According to MACE-MPA-0 (machine-learned potential), rhombohedral AgO$_{2}$Y in R$\bar{3}$m, #166 has a V/N of 14.9 Å³/atom.
According to PET-OMat-S+D3(BJ) (machine-learned potential), monoclinic NbO$_{8}$Ti$_{2}$V in Cm, #8 has a V/N of 12.7 Å³/atom.